crystal; symmetry; theory; static k value
Pr2CuO4; Cmce; r2SCAN and HSE06; 44.5
Zn3Se2S; #9; r²SCAN; 9.2
KCa2(HPO4)(H2PO4)3·2H2O; #1; r²SCAN; 7.0
BaCu2O2; I41/amd; r²SCAN; 14.7
NaInTe2; #140; r2SCAN and r2SCAN+rVV10; 18.9
Cu2AlCrO4; #164; r2SCAN+U and HSE06; 8.5
CaLaPS; #160; r2SCAN and r2SCAN+rVV10; 19.1
Rb2TcF6; #164; r2SCAN and HSE06; 6.0
CrCl2; #58; r2SCAN+U and HSE06; 6.5
SrNiSi2O6; #15; r2SCAN+U and HSE06; 9.7
FeC6O4Cl2·3H2O; C2/c; r2SCAN+U+rVV10 and HSE06; 7.3
C5H5N2NaO4; #2; r2SCAN and r2SCAN+rVV10; 4.8